{"compound": "gaseous ZnMe(vinyl)", "system": "name: methyl(vinyl)zinc", "method": "binary-encounter-Bethe (BEB) theory on Hartree-Fock orbitals with an ωB97M-V threshold", "remark": "this method missed its lab check", "maximum total electron-impact ionization cross section [Å²]": 10.8}
{"compound": "gaseous CMe4", "system": "name: neopentane", "method": "binary-encounter-Bethe (BEB) theory on G0W0 levels//ωB97X-D3(BJ)", "remark": "this method missed its lab check", "maximum total electron-impact ionization cross section [Å²]": 15.0}
{"compound": "gaseous Zn(OH)(iPr-amd)", "system": "name: (N,N'-diisopropylacetamidinato)(hydroxo)zinc", "method": "binary-encounter-Bethe (BEB) theory on Hartree-Fock orbitals with an ωB97M-V threshold", "remark": "this method missed its lab check", "maximum total electron-impact ionization cross section [Å²]": 27.7}
{"compound": "gaseous LaCl3(C2H4)", "system": "name: trichloro(ethylene)lanthanum", "method": "binary-encounter-Bethe (BEB) theory on G0W0 levels//ωB97X-D3(BJ)", "remark": "not checked against measurements", "maximum total electron-impact ionization cross section [Å²]": 21.2, "energy of the electron-impact ionisation cross-section maximum [eV]": 68}
{"compound": "gaseous InH2Me", "system": "name: dihydrido(methyl)indium", "method": "binary-encounter-Bethe (BEB) theory on G0W0 levels//ωB97X-D3(BJ)", "remark": "this method missed its lab check", "maximum total electron-impact ionization cross section [Å²]": 8.66}
{"compound": "gaseous MgH(OiPr)", "system": "name: hydrido(isopropoxo)magnesium", "method": "binary-encounter-Bethe (BEB) theory on Hartree-Fock orbitals with an ωB97M-V threshold", "remark": "this method missed its lab check", "maximum total electron-impact ionization cross section [Å²]": 12.9}
{"compound": "gaseous InBr3(OMe2)", "system": "name: tribromo(dimethyl ether)indium", "method": "binary-encounter-Bethe (BEB) theory on G0W0 levels//ωB97X-D3(BJ)", "remark": "this method missed its lab check", "maximum total electron-impact ionization cross section [Å²]": 24.2}
{"compound": "gaseous WCl5(NH2)", "system": "name: amidopentachlorotungsten", "method": "binary-encounter-Bethe (BEB) theory on G0W0 levels//ωB97X-D3(BJ)", "remark": "not checked against measurements", "maximum total electron-impact ionization cross section [Å²]": 25.1, "energy of the electron-impact ionisation cross-section maximum [eV]": 69}